Simulation summary

r2SCAN+rVV10 predicts that a short-circuited metal-insulator-metal stack (metal: Cr(111), insulator: wurtzite AlN(0001)) (monodomain ferroelectric 8 cation layers thick, bcc Cr strained to be commensurate with it, sharp interfaces) (remark: not checked against measurements) has a lower principal strain of the electrode to fit the film (positive if tensile) of 2.8 % and a higher principal strain of the electrode to fit the film (positive if tensile) of 2.8 %.
r2SCAN+rVV10 predicts that a shorted capacitor of tetragonal (P4mm) PbZr0.5Ti0.5O3 (001) between Ru(0001) electrodes (11 cation planes thick, ending in PbO, ordered alloy, hcp Ru strained to fit the film, single domain) (remark: not checked against measurements) has a lower principal strain of the electrode to fit the film (positive if tensile) of -1.5 % and a higher principal strain of the electrode to fit the film (positive if tensile) of 2.4 %.
r2SCAN+rVV10 predicts that FE ZrO2(001) (Pca2_1) between Si-terminated WSi2(001) plates with no voltage across them (8 cation planes thick, tetragonal WSi2 strained to fit the film, abrupt single-domain model, polarization counted from cubic fluorite) (remark: not checked against measurements) has a lower principal strain of the electrode to fit the film (positive if tensile) of -0.2 % and a higher principal strain of the electrode to fit the film (positive if tensile) of 4.0 %.
r2SCAN+rVV10 gives a shorted parallel-plate capacitor made of (0001)-oriented WZ Ga0.67Sc0.33N and (001)-oriented, rhodium-terminated RhAl electrodes (t = 8 cation layers, ordered zigzag chains of minority cations, RhAl (CsCl type) strained to film, monodomain, abrupt interfaces) (remark: not checked against measurements) a lower principal strain of the electrode to fit the film (positive if tensile) of -3.8 % and a higher principal strain of the electrode to fit the film (positive if tensile) of 0.0 %.
r2SCAN+rVV10 gives a shorted parallel-plate capacitor made of (0001)-oriented WZ Ga0.67Sc0.33N and (001)-oriented, ruthenium-terminated RuAl electrodes (8 cation planes thick, ordered alloy with zigzag chains of the rarer cation, CsCl-type RuAl strained to fit the film, single domain) (remark: not checked against measurements) a lower principal strain of the electrode to fit the film (positive if tensile) of -4.0 % and a higher principal strain of the electrode to fit the film (positive if tensile) of -0.2 %.
r2SCAN+rVV10 predicts that (0001)-oriented wurtzite-type Al0.86Sc0.14N between N-terminated MoN(0001) electrodes at zero bias (t = 8 cation layers, ordered zigzag chains of minority cations, MoN (NiAs type) strained to film, monodomain, abrupt interfaces) (remark: not checked against measurements) has a lower principal strain of the electrode to fit the film (positive if tensile) of -2.2 % and a higher principal strain of the electrode to fit the film (positive if tensile) of -1.9 %.
r2SCAN+rVV10 predicts that a shorted parallel-plate capacitor made of (0001)-oriented WZ Al0.86B0.14N and (111)-oriented, nitrogen-terminated VN electrodes (8 cation layers thick, ordered alloy with zigzag minority-cation chains, rock-salt VN strained to match the film, single domain) (remark: not checked against measurements) has a lower principal strain of the electrode to fit the film (positive if tensile) of 4.5 % and a higher principal strain of the electrode to fit the film (positive if tensile) of 4.8 %.
r2SCAN+rVV10 predicts that a shorted capacitor of wurtzite Al0.86B0.14N (0001) between Nb-ended NbN(111) electrodes (8 cation planes thick, ordered alloy with zigzag chains of the rarer cation, rock-salt NbN strained to fit the film, single domain) (remark: not checked against measurements) has a lower principal strain of the electrode to fit the film (positive if tensile) of -2.7 % and a higher principal strain of the electrode to fit the film (positive if tensile) of -2.4 %.